Calculated properties

Ge (germanium), substitutional P impurity next to a substitutional Sn impurity, at the measured lattice, charge +1, atom: Sn with 1 P at 2.56 Å and 3 Ge at 2.59 to 2.60 Å, part of the defect / r2SCAN ΔSCF (remark: such values missed their lab check, which had only other elements; one k-point can split like atoms by about 0.3 eV) / core-level Sn 3d binding-energy shift (relative to Sn on Ge's site at charge 0): 0.58 eV / initial-state part of the Sn 3d shift (relative to Sn on Ge's site at charge 0): 0.55 eV / final-state (screening) part of the Sn 3d shift (relative to Sn on Ge's site at charge 0): 0.03 eV
reaction Mo(C6H6)2* + O* → Mo(C6H6)* + cyclo[CH(O)CHCHCHCHCH]* on Mo(321) / RPBE//rev-vdW-DF2 (remark: this method puts whole depositions too far uphill; an adsorbate's ring lies on the surface, and has nearly left its metal) / reaction energy (each species adsorbed separately): 0.86 eV
gaseous SiCpH, name: (cyclopentadienyl)hydridosilicon / binary-encounter-Bethe (BEB) theory on G0W0 levels//ωB97X-D3(BJ) (remark: not checked against measurements) / electron-impact ionization rate coefficient (Maxwellian electrons, kT = 2 eV): 9e-16 m³/s / electron-impact ionization rate coefficient (Maxwellian electrons, kT = 3 eV): 5.7e-15 m³/s / electron-impact ionization rate coefficient (Maxwellian electrons, kT = 5 eV): 3e-14 m³/s / electron-impact ionization rate coefficient (Maxwellian electrons, kT = 10 eV): 1.3e-13 m³/s
monoclinic gallium oxide, Fe at the Ga position next to interstitial H, on the Ga site with 6 O neighbours at a mean 2.00 Å, net spin 4 μB at charge +2 and 5 μB at charge +1 / DD-r2SCAN (remark: the pair isn't bound at some charges; from an extrapolated curve; such values missed their lab check) / relaxation energy (charge +2, from the geometry of charge +1): 0.93 eV / Huang Rhys factor (charge +2, from the geometry of charge +1): 19